First-principles data

compound & case & theory & remark & base-10 logarithm of the reaction probability per incident gas molecule at 300 °C, if not blocked by the layer \\
\hline
splitting of surface-bound Si$_{2}$H$_{6}$ into 2 surface-bound SiH$_{3}$ fragments on molybdenum(321) with a pre-existing bromine coverage of 6.3 atoms per nm² & lateral cell area: 1.11 nm² & harmonic transition-state theory on r²SCAN+rVV10//rev-vdW-DF2 & the same calculation in rev-vdW-DF2 missed its lab check on clean surfaces' barriers; the barrier may be far too high, as the path may not begin at the reactant's lowest pose; the layer rearranges into a higher form than its reference, and a lower one may exist; only an estimate, as no saddle converged & -0.6 \\
reaction Co(EtCp)2* → Co(EtCp)* + (EtCp)* on Si-terminated CoSi2(111) precovered with 5.4 Cl per nm² & lateral cell area: 1.49 nm² & harmonic transition-state theory on rev-vdW-DF2 & this method missed its lab check on clean surfaces' barriers; the saddle has no imaginary mode on a rigid slab; any barrier to entering the layer is left out; DFT didn't follow the whole path; the saddle is mainly another motion than the bond's breaking; may be too fast, as any rise to the separated fragments isn't counted & -6.1 \\
the reaction HCOOH* → CHOH* + O* on Ru(0001) precovered with 5.9 Cl per nm² & 1.02 nm² cell & harmonic transition-state theory on r²SCAN+rVV10//rev-vdW-DF2 & the same calculation in rev-vdW-DF2 missed its lab check on clean surfaces' barriers; any barrier to entering the layer is left out & -5.2 \\
the reaction Si2H6* → SiH3SiH2* + H* on Ni-terminated δ-Ni2Si(100) (axes b < a < c) precovered with 2.9 CH2CHCH2 per nm² & 1.05 nm² cell & harmonic transition-state theory on optB88-vdW//rev-vdW-DF2 & the same calculation in rev-vdW-DF2 missed its lab check on clean surfaces' barriers; the layer rearranges into a higher form than its reference, and a lower one may exist & 0.0 \\
H* elimination from adsorbed Ni(iPr-amd)2 to give Ni(CH$_{3}$CH(CH$_{2}$)NC(CH$_{3}$)NCH(CH$_{3}$)CH$_{3}$)(iPr-amd)* on Al/Ni-terminated NiAl(110) precovered with 2.4 CH$_{3}$/nm² & 1.64 nm² cell, iPr-amd: N,N'-diisopropylacetamidinate & harmonic transition-state theory on optB88-vdW//rev-vdW-DF2 & the same calculation in rev-vdW-DF2 missed its lab check on clean surfaces' barriers; any barrier to entering the layer is left out; DFT didn't follow the whole path; may be too fast, as any rise to the separated fragments isn't counted & 0.0 \\
reaction IrCp(CO)2* → Ir(CO)2* + (Cp)* on Ir(111) precovered with 1.2 (Cp) per nm² & lateral cell area: 1.61 nm² & harmonic transition-state theory on optB88-vdW//rev-vdW-DF2 & the same calculation in rev-vdW-DF2 missed its lab check on clean surfaces' barriers; may be too fast, as any rise to the separated fragments isn't counted & 0.0 \\
reaction Ti(N(CH3)2)3(Cp)* → Ti(CH3NCH2)(N(CH3)2)2(Cp)* + H* on Si-terminated C54-TiSi2(111) precovered with 8.8 Cl per nm² & lateral cell area: 1.82 nm² & harmonic transition-state theory on RPBE//rev-vdW-DF2 & the surface itself rearranges; counts from the reactant's rearranged layer; may include a further rebuilding of the surface; any barrier to entering the layer is left out; only an estimate, as no saddle converged; may be too fast, as any rise to the separated fragments isn't counted & -18.6 \\
dissociation of adsorbed MoI$_{4}$ into MoI$_{3}$* and I* on Si-terminated MoSi$_{2}$(112) (tetragonal phase) bearing 6.5 CH$_{3}$ per nm² & lateral cell area: 1.24 nm² & harmonic transition-state theory on RPBE//rev-vdW-DF2 & the layer has a lower arrangement that the search missed; the barrier may be far too high, as the path may not begin at the reactant's lowest pose; the surface itself rearranges; the layer rearranges into a higher form than its reference, and a lower one may exist; close to its periodic image, so may depend on the cell's size; may include a further rebuilding of the surface; getting through the layer probably has a higher barrier; may be too fast, as any rise to the separated fragments isn't counted & -40.5 \\
reaction Al(C2H5)3* → Al(C2H5)2* + C2H5* on Al-terminated RuAl(100) precovered with 1.9 dmbd per nm² & 1.61 nm² cell, dmbd: 2,3-dimethylbutadiene & harmonic transition-state theory on RPBE//rev-vdW-DF2 & the layer rearranges into a higher form than its reference, and a lower one may exist; may be too fast, as any rise to the separated fragments isn't counted & -29.5 \\